DFT results

DFT (r2SCAN) gives the (001) surface of Bi24V2O41 [P222] a surface energy per unit area of 0.60 J/m^2.

DFT (r2SCAN) predicts that the (021) ZnCa₃ surface [Cmcm, #63] has a surface energy per unit area of 0.57 J/m^2.